DFT results

When monoclinic Fe3Se4 (no spin) is calculated with PBEsol (remark: doubtful: it includes the strain energy of another functional's geometry), the energy relative to the ferromagnetic start is -10.95 meV per Fe atom.
When Fe3TlSe3 [P6_3/m] (spins alternating (0001) planes) is calculated with optB86b-vdW (remark: doubtful: it includes the strain energy of another functional's geometry), the energy relative to the ferromagnetic start is 128.8 meV per Fe atom.
When ScBiFe2O6 [R3] (no spin) is calculated with RPBE (remark: doubtful: it includes the strain energy of another functional's geometry), the energy relative to the ferromagnetic start is 743.0 meV per Fe atom.
When BiFeO3 [R3c] (spins alternating (0001) planes) is calculated with PBE (remark: doubtful: it includes the strain energy of another functional's geometry), the energy relative to the ferromagnetic start is -389.2 meV per Fe atom.
When FeYAsS [P4/nmm] (spins alternating (001) planes) is calculated with WC (remark: doubtful: it includes the strain energy of another functional's geometry), the energy relative to the ferromagnetic start is 2.68 meV per Fe atom.
We ran r2SCAN on siderite (FeCO3) (spins alternating (0001) planes) (remark: doubtful: it includes the strain energy of another functional's geometry) and found that its energy relative to the ferromagnetic start is 40.39 meV per Fe atom.
We ran r2SCAN+rVV10 on GeFe2O4 [Fd-3m] (no spin) (remark: doubtful: it includes the strain energy of another functional's geometry) and found that its energy relative to the ferromagnetic start is 1278 meV per Fe atom.
We ran r2SCAN on MgGeFe4O8 [F-43m] (no spin) (remark: doubtful: it includes the strain energy of another functional's geometry) and found that its energy relative to the ferromagnetic start is 1116 meV per Fe atom.
When FeGeSi [Ima2] (spins alternating (110) planes) is calculated with PBE (remark: doubtful: it includes the strain energy of another functional's geometry), the energy relative to the ferromagnetic start is 120.2 meV per Fe atom.
We ran r2SCAN on BaFe2P2I2 [Immm] (no spin) (remark: doubtful: it includes the strain energy of another functional's geometry) and found that its energy relative to the ferromagnetic start is 354.1 meV per Fe atom.
We ran PBE on L10 PdFe [P4/mmm] (spins alternating (110) planes) (remark: doubtful: it includes the strain energy of another functional's geometry) and found that its energy relative to the ferromagnetic start is 302.1 meV per Fe atom.
We ran LAK on FeSb [P6_3/mmc] (spins alternating (0001) planes) (remark: doubtful: it includes the strain energy of another functional's geometry) and found that its energy relative to the ferromagnetic start is 288.0 meV per Fe atom.
We ran PBEsol+U on trirutile FeTa2O6 (no spin) (remark: doubtful: it includes the strain energy of another functional's geometry) and found that its energy relative to the ferromagnetic start is 1980 meV per Fe atom.
We ran WC on Zr4Fe6AlSb [P-3m1] (spins alternating (0001) planes) (remark: doubtful: it includes the strain energy of another functional's geometry) and found that its energy relative to the ferromagnetic start is 11.13 meV per Fe atom.
When SbFeO3 [R3c] (spins alternating (0001) planes) is calculated with LDA (remark: doubtful), the energy relative to the ferromagnetic start is -114.5 meV per Fe atom.
We ran r2SCAN on Sr2FeO3F [P4/nmm] (spins alternating (001) planes) (remark: doubtful: it includes the strain energy of another functional's geometry) and found that its energy relative to the ferromagnetic start is -3.15 meV per Fe atom.
We ran PBEsol on Li2Fe2PAs [P4mm] (no spin) (remark: doubtful: it includes the strain energy of another functional's geometry) and found that its energy relative to the ferromagnetic start is -0.46 meV per Fe atom.
We ran PBE on Na2FeCdAs2 [P-4m2] (spins alternating (110) planes) (remark: doubtful: it includes the strain energy of another functional's geometry) and found that its energy relative to the ferromagnetic start is -55.43 meV per Fe atom.
When RbZrFeAs2 [I-4m2] (no spin) is calculated with PBE (remark: doubtful: it includes the strain energy of another functional's geometry), the energy relative to the ferromagnetic start is 878.6 meV per Fe atom.
When BaFeF4 [Cmc2_1] (no spin) is calculated with PBE, the energy relative to the ferromagnetic start is 1464 meV per Fe atom.
We ran PBE on B35 FeGe (no spin) and found that its energy relative to the ferromagnetic start is 221.7 meV per Fe atom.
When Fe2InO4 [R-3m] (no spin) is calculated with PBEsol (remark: doubtful), the energy relative to the ferromagnetic start is 502.5 meV per Fe atom.
We ran r2SCAN on Ba2FeNbO6 [P4/mmm] (spins alternating (110) planes) (remark: doubtful: it includes the strain energy of another functional's geometry) and found that its energy relative to the ferromagnetic start is -215.0 meV per Fe atom.
We ran PBEsol on SrFe2P4O14 [P-1] (no spin) and found that its energy relative to the ferromagnetic start is 810.1 meV per Fe atom.